interstitial Si near the interface of HfO2/SiO2 on Si(001), 2.6 Å into the amorphous SiO2 from interface 1, the upper (001) face of Si against SiO2, bonded to 2 O at charge +2, bonded to 1 O + 2 Si at charge -2 by HSE06 hybrid DFT (remark: one site in one model) -> net spin moment (charge state +1) 1 μB, length of the Si atom's shortest bond, to O (charge state +1) 1.715 Å, intrinsic atomic orbital (IAO) charge of the Si atom (charge state +1) 0.64 e, largest Hirshfeld spin of one atom, on Si (charge state +1) 0.51 μB
the reaction Ir(C2H4)2(acac)* → Ir(C2H4)2* + acac* on Ir(111) precovered with 5.0 C2H5 per nm², 1.61 nm² cell, acac: acetylacetonate by harmonic transition-state theory on optB88-vdW//rev-vdW-DF2 (remark: the same calculation in rev-vdW-DF2 missed its lab check on clean surfaces' barriers; the barrier may be too high, as the path starts above the reactants' lowest state; DFT didn't follow the whole path; may be too fast, as any rise to the separated fragments isn't counted) -> log10 of the forward rate constant in s⁻¹ (200 °C) -20.3, log10 of the forward rate constant in s⁻¹ (300 °C) -14.8, log10 of the forward rate constant in s⁻¹ (400 °C) -10.9, log10 of the reaction probability per collision from the gas (300 °C, if the layer doesn't block it) -24.2
a shorted capacitor of polar (Pca21) ZrO2 (001) between Ti-ended TiN(111) electrodes, 8 cation planes thick, rock-salt TiN strained to fit the film, abrupt single-domain model, polarization counted from cubic fluorite, with 1/2 O added and 1/2 H added for each outermost cation at its top interface, polarized toward the top interface by RPBE on r2SCAN+rVV10 geometries (remark: not checked against measurements) -> out-of-plane electric field in the film (negative if it opposes the polarization) -0.8 MV/cm
monoclinic HfO2, Se atom occupying an O lattice site, charge -1, spin 1/2, on the O site with 3 Hf at a mean 2.08 Å, about C1 symmetry, nucleus: Hf with 6 O at 2.13 to 2.25 Å and 1 Se at 2.47 Å, with the most spin by PBEsol on HSE06 geometries -> net spin on the atom (in its Voronoi cell) 0.263 electrons
F-covered monoclinic HfO2(-111), 18.3 F atoms/nm², reaction Hf* + F* + H(Me2amd)(g) → Hf(Me2amd)* + HF(g) (Me2amd = N,N'-dimethylacetamidinate) at a top Hf atom (originally bonded to 6 F; already out on the surface, 6.3 Å from its lattice site), in a rebuilt form of the surface, 1.31 nm² cell by ωB97M-V//r2SCAN+rVV10 (remark: not checked against measurements; the surface has many rebuilt forms, and lower ones may exist; the surface is metastable, as it has a lower form) -> reaction energy of the ligand's uptake -0.02 eV
the gas-phase dissociative ionization e⁻ + TeMePh → TeMe⁺ + Ph + 2 e⁻ by PBE0-D3(BJ)//ωB97X-D3(BJ) (remark: not checked against measurements) -> thermochemical threshold energy at 0 K 10.97 eV
polar orthorhombic (Pca21) Hf0.5Zr0.5O2 with Ge on 3.12% of the cation sites and Ce on 3.12% of the cation sites, stress-free, one quasi-random Hf15Zr15GeCeO64 cell, uniform polarization reversal with oxygen crossing the cation planes, through Pbcm by DFT (PBEsol) (remark: the same calculation in r2SCAN+rVV10 missed its lab check; real films switch at far lower fields) -> intrinsic coercive field from the path's steepest slope (forward) 14.9 MV/cm, intrinsic coercive field from the path's steepest slope (backward) 15.7 MV/cm
InGaZnO4 (amorphous, quench rate = 270 K/ps), O atom (bonded to 3 Ga; 3.42 Å from the defect) at an O vacancy (charge +2; the missing O was bonded to 1 In and 2 Ga; nearest metals Ga at 2.0 Å, In at 2.1 Å, In at 2.8 Å, Ga at 3.0 Å and Ga at 3.1 Å) by r2SCAN meta-GGA (remark: such values missed their lab check; a learned potential made the glass) -> quadrupole coupling C_Q of ¹⁷O 6.59 MHz, field-gradient asymmetry η 0.30
interstitial H near the interface of pseudomorphic In0.5Ga0.5As on InP(001), 3.1 Å into the In0.5Ga0.5As from interface 1, bonded to 1 As at charge +1, bonded to 1 Ga at charge -1 by HISS (remark: one site in one model; its depth differs with its charge; the same calculation in HSE06 missed its lab check) -> effective correlation energy U (charge 0) -0.62 eV
P-4m2 InAlP2 doped with 6.8×10^20 cm^-3 Ge on P sites (3.12% substitution), ordered alloy, periodic array of neutral dopants, at the undoped r2SCAN lattice, no spin-orbit coupling by TASK on r2SCAN geometries (remark: not checked against measurements; one dopant per cell can't show mixed charge states) -> number of free carriers per dopant in the host's bands 0.00
Al(acac)Cl* dissociation to AlCl* and acac* on Al/Ru-terminated RuAl(110), acac: acetylacetonate by RPBE//rev-vdW-DF2 (remark: this method puts whole depositions too far uphill) -> reaction energy (each species adsorbed separately) 0.35 eV
gaseous Cr(CO)4(PH3), name: tetracarbonyl(phosphine)chromium by ωB97X-D3(BJ) -> largest C-Cr-P angle 177 degrees
hydroxylated α-Al2O3(0001) (15.3 bridging OH/nm²), ordered monolayer of the aminosilane C15H33NSi (O-H* + R-SiMe2(NMe2) → O-SiMe2R* + HNMe2, R = undec-10-enyl), 2.56 molecules per nm², 2 per cell by rev-vdW-DF2 -> number of gauche bonds in the tails 0 per cell, mean number of bonds to the surface 1 per molecule, mean bond length from the molecule's Si to the surface's O 1.67 Å
In-Ga-Zn oxide (amorphous, 2:3:1 metal atomic ratio), Zn atom (bonded to 5 O; 2.94 Å from the defect) at an O vacancy holding one H (charge +1; as H on metal; the missing O was bonded to 2 In and 2 Ga; nearest metals In at 2.1 Å, Ga at 2.2 Å, Ga at 2.4 Å, In at 2.5 Å and Zn at 2.9 Å) by HSE06 on r2SCAN geometries (remark: such values missed their lab check; a learned potential made the glass; the sign means little, as η is near 1) -> quadrupole coupling C_Q of ⁶⁷Zn 10.4 MHz
TS of the protolysis SiBr2Cl2(g) + HCl(g) → SiBrCl3(g) + HBr(g), singlet path by ωB97X-D3(BJ) -> magnitude of the imaginary frequency 409 cm-1, total Hirshfeld charge on the first reactant's atoms -0.17 e
Pt on Ta's site in amorphous Ta50C25N25, mean over sites by r2SCAN meta-GGA (remark: not checked against measurements; a learned potential made the glass; some hops differ from the host atom's; sites were chosen for an easy hop of the host's atom) -> binding energy to a neighbouring Ta vacancy (positive if they attract) -0.43 eV
H elimination from adsorbed Rh(hfac)(CO)2, Rh(hfac)(CO)2* → Rh(CF3C(O)CC(CF3)O)(CO)2* + H*, on Rh(211) at an Al precoverage of 5.6 nm⁻², 1.78 nm² cell, hfac: hexafluoroacetylacetonate by harmonic transition-state theory on optB88-vdW//rev-vdW-DF2 (remark: the same calculation in rev-vdW-DF2 missed its lab check on clean surfaces' barriers; the barrier may be too low, as DFT didn't follow the whole path; may be too fast, as any rise to the separated fragments isn't counted) -> log10 of the reaction probability per collision from the gas (300 °C) 0.0
α-cristobalite SiO2(101) with 4.9 Q³ silanols/nm², adsorbed product of the step O-Ga(NMe2)2* + H → O-Ga(NMe2)(NMeCH2)* + H2 (earlier: Ga(NMe2)3 monomer binds at O-H and loses NMe2 as HNMe2), coverage 0.61 per nm² by r2SCAN on r2SCAN+rVV10 geometries (remark: the product may have lower forms) -> shift of the vacuum level by the adsorbate (relative to the adsorbate-free surface) -0.55 eV
an extra Ir atom in amorphous GeO2, charge +1, mean over cells' lowest sites by r2SCAN meta-GGA (remark: a learned potential made the glass) -> Bader charge of Ir 0.83 e, net spin moment 0.0 μB
Ni(CO)4 adsorbed on the mixed aluminum/nickel-terminated (110) face of NiAl already covered with 2.1 CH3CH(CH2)CH3 species per square nanometer, 0.94 nm² cell by RPBE//rev-vdW-DF2 (remark: the same calculation in rev-vdW-DF2 missed its lab check on clean surfaces; an adsorbed state may be short-lived) -> adsorption energy (negative if bound) 0.58 eV, change in adsorption energy from the clean surface (positive if weaker) 0.98 eV
CaF2 (bulk) (Fm-3m), etch reaction CaF2(s) + HI(g) → CaFI(g) + HF(g) by HSE06-D3(BJ)//r2SCAN+rVV10 (remark: only r2SCAN+rVV10 has a lab check's verdict) -> overall reaction energy per atom removed 4.08 eV
initially bare GaN(10-10), after replacing 2 N by 3 O at 3.0 places per nm², 0.99 nm² cell by r2SCAN+rVV10 -> mean Bader charge before the modification (surface Ga bonded to 2 O of the added atoms) 1.62 e, mean Bader charge after the modification (surface Ga bonded to 2 O of the added atoms) 1.77 e, mean length of the intact back bonds to N before the modification (surface Ga bonded to 2 O of the added atoms) 1.941 Å, mean length of the intact back bonds to N after the modification (surface Ga bonded to 2 O of the added atoms) 1.970 Å
zinc selenide (ZnSe), Bi atom occupying a Zn lattice site by HSE06 hybrid DFT -> distance from the Bi atom to its nearest neighbour, Se (charge +1) 2.75 Å, displacement of the Bi atom from the lattice site (charge +1) 0.13 Å, distance from the Bi atom to its nearest neighbour, Se (charge 0) 2.74 Å, displacement of the Bi atom from the lattice site (charge 0) 0.86 Å
the reaction CH3CH2I* → C2H5* + I* on Mo(110) precovered with 10.7 CO per nm², 1.12 nm² cell by r2SCAN+rVV10//rev-vdW-DF2 (remark: not checked against measurements) -> reaction energy (each species adsorbed separately) -1.45 eV
Zn4SeS3 (P-43m), interstitial Ni, an ordered alloy by DD-RSH-CAM (remark: a lower state may be missing; a further charge may be stable; this method missed its lab check) -> highest stable charge 2 e, lowest stable charge 0.00 e
h-BN (P63/mmc, no. 194), Si atom occupying a B lattice site paired with a Mg atom occupying a B lattice site, at the measured lattice, charge +1, spin 1/2, about C1 symmetry, nucleus: Mg with 4 N at 1.92 to 2.19 Å, part of the defect, 2.0 Å from the atom with the most spin by r2SCAN on HSE06 geometries -> quadrupole coupling eQVzz/h of ²⁵Mg 10.8 MHz, net spin on the atom (in its Voronoi cell) 0.003 electrons
amorphous Ga-Zn mixed oxide with a molar Ga-to-Zn ratio of 1:2, Zn atom (bonded to 4 O; 3.82 Å from the defect) at an O vacancy holding one H (charge +1; as H on metal; the missing O was bonded to 2 Ga and 1 Zn; nearest metals Zn at 1.9 Å, Ga at 2.0 Å, Ga at 2.4 Å, Zn at 3.2 Å and Ga at 3.3 Å) by LAK on r2SCAN geometries (remark: such values missed their lab check; a learned potential made the glass) -> quadrupole coupling C_Q of ⁶⁷Zn 29.5 MHz
a single Al adatom on Al(111) with Mo in a quarter of its top layer by transition-state theory on RPBE with PBEsol's prefactor (remark: not checked against measurements; the added element's arrangement is assumed; the prefactor is assumed, and may be tenfold off; only a scale, as the barrier is under 3 kT) -> rate per path of exchange with a surface atom (250 °C) 3.4e+11 s⁻¹, rate per path of exchange with a surface atom (400 °C) 5.7e+11 s⁻¹
reactant complex of the gas-phase ligand exchange WH2Cp2 + AlI3 → WHCp2I + AlHI2, singlet by PBE0-D3(BJ)//ωB97X-D3(BJ) (remark: not checked against measurements) -> enthalpy at 298 K relative to the separated reactants -149.1 kJ/mol
amorphous Ga-Zn mixed oxide with a molar Ga-to-Zn ratio of 5:1, O atom (bonded to 3 Ga; 2.74 Å from the defect) at an O vacancy (charge 0; the missing O was bonded to 3 Ga; nearest metals Ga at 1.4 Å, Ga at 1.6 Å, Ga at 2.0 Å, Ga at 2.8 Å and Zn at 3.1 Å) by r2SCAN meta-GGA (remark: such values missed their lab check; a learned potential made the glass) -> quadrupole coupling C_Q of ¹⁷O 4.74 MHz, field-gradient asymmetry η 0.83
IrF6* → IrF5* + F* on Si-terminated IrSi(011) (b < a < c) with 7.6 Cl nm⁻² preadsorbed, 1.57 nm² cell by optB88-vdW//rev-vdW-DF2 (remark: the same calculation in rev-vdW-DF2 missed its lab check on clean surfaces' barriers; the barrier may be too high, as the path starts above the reactants' lowest state; the layer rearranges into a higher form than its reference, and a lower one may exist; any barrier to entering the layer is left out; the saddle is mainly another motion than the bond's breaking) -> energy of the transition state relative to the gas-phase reactant -2.30 eV
intermetallic Cu2Al3 (P-3m1, no. 164), freestanding nanowire (growth direction [2-1-10], diameter 1.06 nm), 25 atoms per repeat, as Al15Cu10 by r2SCAN meta-GGA (remark: not checked against measurements; magnetic here, unlike the bulk, perhaps spuriously; not relaxed again in its lowest spin state) -> excess energy over the bulk crystal (0 K) 0.557 eV/atom, excess energy per nominal surface area (0 K) 1.63 J/m²